* initially bare Si0.5Ge0.5(100), with buckled dimers (p(2×2)), after adsorbing 3.3 HF per nm², 1.23 nm² surface cell: r2SCAN+rVV10 (remark: from a provisional projection; one random arrangement of the alloy) mean ICOHP of the intact back bonds to Ge, Si before the modification (surface Ge bonded to 1 H of the added atoms) -4.74 eV, mean ICOHP of the intact back bonds to Ge, Si after the modification (surface Ge bonded to 1 H of the added atoms) -5.20 eV